Calculated properties

[r2SCAN+rVV10//rev-vdW-DF2] the reaction H2O* → OH* + H* on Si-terminated IrSi(011) (axes b < a < c) precovered with 15.3 Si per nm², 1.57 nm² cell (remark: the same calculation in rev-vdW-DF2 missed its lab check on clean surfaces' barriers; the surface itself rearranges; the layer is metastable): energy barrier for the surface reaction from the adsorbed initial state = 0.10 eV, E_a of the reverse step, with the products adsorbed apart as the reference = 2.09 eV
[r2SCAN+rVV10] Si(111), with one H on each top Si atom, etch step I2(g) → I (on a further Si) + I (on a further Si), with the surface's Si-Si parted, and Si-H formed (the first reaction of I2 near the Si-Si back bond of (*Si)3SiI), 1.15 nm² cell (remark: not checked against measurements): energy change on adsorption of the intact reactant (negative if bound) = -0.36 eV, energy of reaction (infinitely separated reactants to product) = 0.34 eV
[PBEsol on r2SCAN geometries] tungsten (Pm-3n), vacancy-mediated Cr diffusion, substituting for W, as a complex with a vacant W site (remark: not checked against measurements): activation energy for migration in the [100] direction = 2.68 eV, upper-bound activation energy for migration in three dimensions = 2.68 eV, maximum saddle-point energy of the dopant-moving jumps, with the lowest dopant–vacancy pair as zero = 2.68 eV, solute–vacancy binding energy (positive = attractive) = -0.04 eV
[PBEsol + transition-state theory with r2SCAN vibrations] the Ti adatom on Si/Ti-terminated C54 TiSi2(100), ideal cut, with a the shortest axis and c the longest (remark: the same calculation in r2SCAN missed its lab check on pure metals' adatoms; a lower path may exist; may depend on the cell's size; may not be converged with the cell's size; uses lower magnetic states in which it wasn't relaxed; this ideal face wouldn't be stable in equilibrium; the path runs obliquely to this direction): log10 of the defect diffusivity along [0-11] in cm²/s at 300 °C = -17.9, decimal logarithm of the thickness-weighted surface mass diffusivity δD in cm³/s at 100 °C, [0-11] direction, in the stoichiometric crystal = -39.0, decimal logarithm of the thickness-weighted surface mass diffusivity δD in cm³/s at 300 °C, [0-11] direction, in the stoichiometric crystal = -28.8, decimal logarithm of the thickness-weighted surface mass diffusivity δD in cm³/s at 400 °C, [0-11] direction, in the stoichiometric crystal = -26.0
[HSE06 on r2SCAN geometries] amorphous indium gallium zinc oxide with an atomic ratio of In:Ga:Zn = 2:3:1, O atom (bonded to 3 In and 1 Zn; 3.74 Å from the defect) at an O vacancy (charge 0; the missing O was bonded to 3 In and 1 Ga; nearest metals In at 1.7 Å, In at 2.3 Å, Ga at 2.5 Å, Ga at 2.8 Å and In at 2.8 Å) (remark: such values missed their lab check; a learned potential made the glass): nuclear quadrupole coupling constant C_Q of ¹⁷O = 1.62 MHz
[r2SCAN-D4//ωB97X-D3(BJ)] gas-phase reaction SiH2I2 + CH3CH2OH → SiH2IOCH2CH3 + HI (remark: the same calculation in ωB97M-V missed its lab check on activation energies): enthalpy barrier at 298 K with respect to the free reactants on the singlet potential energy surface = 12.6 kJ mol⁻¹
[DFT (PBEsol)] α-cristobalite SiO2(101) with a single-silanol density of 4.9 nm⁻², band of the O-H stretch of OH bonded to Si (one mode per cell) at the reacting site before the step Zn-O-H* + HfCl4 → Zn-O-HfCl3* + HCl (earlier: ZnMe2 binds at O-H and loses Me as CH4, then H2O replaces the grafted group's Me with OH, releasing CH4), 1.6 nm² per periodic cell (remark: not checked against measurements): integrated IR absorption intensity per cell, polarised along the surface normal = 3.3 km/mol
[HSE06 ΔSCF] amorphous HfO2 on amorphous Al2O3, O atom (bonded to 3 Hf at 2.03 to 2.12 Å; 2.8 Å from the defect's centre; 5.8 Å into the amorphous HfO2 from the other interface) at interstitial H (charge -1; 4.2 Å into the amorphous HfO2 from the interface) in a stack (remark: atoms' shifts narrowly missed their lab check; one small model of the interface; includes a wider rearrangement of the stack): O 1s core-level shift relative to the same atom in the defect-free structure = -0.12 eV
[rev-vdW-DF2] reaction Al(CH3CH(CH2)CH3)3Cl* → Al(CH3CH(CH2)CH3)3* + Cl* on Al/Cu-terminated θ-CuAl2(101) (remark: this method missed its lab check): energy barrier for the surface reaction from the adsorbed initial state = 0.56 eV
[r2SCAN ΔSCF on r2SCAN+rVV10 geometries] adsorbate-free Al(111), surface Al atom (bonded to 5 Al, and to O and N of the adsorbate; 0.4 Å above the adsorbate-free surface's top heavy atom) beside intact adsorbed N2O, adsorbed at a surface density of 0.91 × 10¹⁴ per cm² (remark: its lab check passed, but had no case like this; at best metastable, as a reacted form is lower): BE(Al 2p3/2) relative to the Fermi edge with single-line experimental calibration = 73.16 eV, Al 2p3/2 binding energy shift relative to the substrate peak = 0.51 eV, Al 2p3/2 core-level shift excluding final-state screening, relative to the same line of the substrate = 0.33 eV, Al 2p3/2 core-level shift from the substrate line (final-state part only) = 0.18 eV
[RPBE] diffusion of the pair of substitutional P and a vacancy on Si sites along the (103)[010] symmetric tilt grain boundary in C11b WSi2 (remark: not checked against measurements): E_segr vs the same defect in bulk WSi2 (<0 = bound) = -1.05 eV
[DD-PBE0 on r2SCAN geometries] one Ni interstitial in FSG (SiOF) with 7% F, q = -1, E_F = E_g/2 above the VBM, average of the lowest-energy sites of all cells (remark: not checked against measurements; the glass is a bond-switching model): solution energy relative to an isolated Ni atom = 2.20 eV